Computed values

Cu on In's site at the P core of the Lomer edge dislocation in InP [F-43m] (Burgers vector 1/2⟨110⟩, line along ⟨110⟩, glide plane (001), core structure: 5/7 ring, one defect per 16.7 Å of line) was studied in r²SCAN (remark: the crystal between the cell's cores is strongly sheared), where its distance from Cu to its nearest atom (at the core, charge -1) equals 2.25 Å, its Löwdin charge of Cu (at the core, charge -1) equals 0.82 e, its Hirshfeld moment of Cu (at the core, charge -1) equals 0.23 μB, its distance of its best site from the core's centre (charge -1) equals 2.4 Å and its excess Voronoi volume of its best site in the clean core (charge -1) equals -5.1 %.
Interstitial Cu at the Ga core of the Lomer edge dislocation in GaP [F-43m] (Burgers vector 1/2⟨110⟩, line along ⟨110⟩, glide plane (001), core structure: 5/7 ring, one defect per 15.4 Å of line) was studied in r²SCAN (remark: the crystal between the cell's cores is strongly sheared), where its distance from Cu to its nearest atom (in the bulk, charge +1) equals 2.39 Å and its Löwdin charge of Cu (in the bulk, charge +1) equals 0.88 e.
Interstitial Cu at the As core of the 90° Shockley partial in AlAs [F-43m] (Burgers vector 1/6⟨112⟩, line along ⟨110⟩, glide plane (111), core structure: glide set, with the double-period reconstruction, one defect per 16.1 Å of line) was studied in r²SCAN, where its distance from Cu to its nearest atom (in the bulk, charge +1) equals 2.49 Å and its Löwdin charge of Cu (in the bulk, charge +1) equals 0.83 e.